Simulation summary

| Crystal | Case | Functional | Result |
|---|---|---|---|
| second intermediate in the aqueous cleavage of the Si-As bond of Si(OH)3-AsH2 (a cluster model of arsenic-doped silicon) by OH⁻ | 3 further explicit waters, etchant at 1 mol/L, associative path; at this point: with the bond broken and a new group on the center | B3LYP-D4/C-PCM | distance between the central Si and the leaving As 3.975 angstrom |
| second intermediate in the aqueous cleavage of the Si-As bond of SiH2(OH)-AsH2 (a cluster model of arsenic-doped silicon) by OH⁻ | 3 further explicit waters, etchant at 1 mol/L, associative path; at this point: with the bond broken and a new group on the center | B3LYP-D4/C-PCM | distance between the central Si and the leaving As 4.035 angstrom |
| the first intermediate in the aqueous cleavage of the Si-As bond of Si(OH)3-AsH2 (a cluster model of arsenic-doped silicon) by OH⁻ | 3 further explicit waters, etchant at 1 mol/L, associative path; at this point: adduct | B3LYP-D4/C-PCM | distance between the central Si and the leaving As 2.592 angstrom |
| the first transition state in the aqueous oxidation of the Si-As bond of SiH2(OH)-AsH2 (a cluster model of arsenic-doped silicon) by HO2⁻ | 3 further explicit waters, etchant at 1 mol/L, multistep oxidation; at this point: Si-O forms | B3LYP-D4/C-PCM | distance between the central Si and the leaving As 2.379 angstrom; imaginary frequency magnitude 78 cm⁻¹; d(Si–O) of the forming bond 2.482 angstrom; ∠(forming bond, bond to LG) 78 degrees |